crystal, symmetry, system, functional, surface energy [J/m2]
CuTaF6, R-3, (01-12) surface, r²SCAN+rVV10, 0.24
alpha-Hg, R-3m, (0001) slab, r²SCAN+rVV10, 0.63